Simulation summary

compound  space group  method  remark  result
Al2Si4Sr3  C2/m  DFT (r2SCAN)  -  dNN(Si–Si) 2.38 Å; NN Al–Si separation 2.44 Å; NN Sr–Si separation 3.26 Å
Cr2O8Pt  C2/m  hybrid DFT (HSE06)  -  calculated Eg^dir 2.48 eV; calculated Eg (with SOC) 2.13 eV; calculated direct band gap with SOC 2.46 eV
FeRu2V  Fm-3m  DFT (r2SCAN)  metallic, and in good metals electrons carry most of the heat  Pugh ratio (K/G) 2.04; longitudinal elastic wave velocity (vl) 6.61 km s⁻¹; transverse sound velocity 3.60 km s⁻¹; average elastic wave velocity vm 4.02 km s⁻¹; TD 505 K; minimum lattice thermal conductivity 1.4 W m⁻¹ K⁻¹
Sr2Ag2Zn3  C2/m  DFT (r2SCAN)  -  elastic constant C44 23.0 GPa; elastic constant C55 9.9 GPa; elastic constant C66 14.0 GPa; elastic constant C15 -3.5 GPa; elastic constant C25 3.3 GPa; elastic constant C35 -2.3 GPa
InPd2SiSr  P4/nmm  DFT (r2SCAN)  -  average atomic basin volume of strontium from Bader analysis 18.2 Å^3; average atomic basin volume of palladium from Bader analysis 23.0 Å^3; average atomic basin volume of indium from Bader analysis 22.6 Å^3; average atomic basin volume of silicon from Bader analysis 16.3 Å^3
Tl4ThTe4  C2/m  r²SCAN+rVV10  -  formation energy per atom -0.7 eV/atom
Ga4HgMnSe8  C2  r²SCAN+rVV10  -  occupation n_4p per Ga atom 1.7; occupation n_4p per Se atom 4.6; Se 4p-band center vs. VBM (occupied states) -2.31 eV
SnSi7N10  Pc  DFT (r2SCAN)  -  hole eff. mass (13° from a) 1.0 m_e; b-axis hole mass mh,b 1.6 m_e; hole effective mass at 13° from the c* axis 2.5 m_e
D0a Cu3Ti  -  DFT (r2SCAN)  -  real part of the dielectric function at 633 nm 0.54; ε″(633 nm) 21
EuGe3I8  P3m1  r²SCAN+rVV10  -  NN Ge–I separation 3.02 Å; NN Eu–I separation 3.18 Å
CeCu2Ge2  I4/mmm  DFT (r2SCAN)  -  real part of the dielectric function at 633 nm 0.15; ε″(633 nm) 19
Ba2Mg6In  C2/m  DFT (r2SCAN)  -  color coordinate L* 85; colour parameter a* 0.00; b* coordinate in CIELAB colour space 1; C*ab 1
CeI6KNa2  R3  r²SCAN+U  -  separation of the two highest valence bands in the VBM spin channel 0.58 eV; energy separation between the spin-up and spin-down valence-band maxima 0.57 eV
Ga3Ge4La2Pd  P-4m2  DFT (r2SCAN)  -  mean net atomic charge of La from Bader analysis 1.56 e; mean net atomic charge of Pd from Bader analysis -0.74 e; mean net atomic charge of Ga from Bader analysis -0.03 e; mean net atomic charge of Ge from Bader analysis -0.57 e
AgBaO8Se2  P-1  r²SCAN shifted to the HSE06 gap  -  589 nm refractive index along an indicatrix axis inclined at 55° to b 1.82; refractive index (589 nm, 23° from c) 2.06; index of refraction at 589 nm along a principal axis tilted 21° from a 2.15
Ga3In8Sn4  P-4m2  DFT (r2SCAN)  -  Drude plasma energy ħΩ_p 5.78 eV; Fermi velocity vF (rms) 8.88 ×10⁵ m/s; ρλ 14.3 ×10⁻¹⁶ Ω m²; minimum plasma frequency 5.61 eV; maximum plasma frequency 5.86 eV; ρλ product along the best axis 13.5 ×10⁻¹⁶ Ω m²